GGA-PBEsol predicts that S substituting for Cl (site 3 of 3) in a sheet of VNICl3 (16.7% S) has a calculated widest gap near the Fermi level of 0.886 eV and a calculated gap between filled and empty levels of 0.000 eV.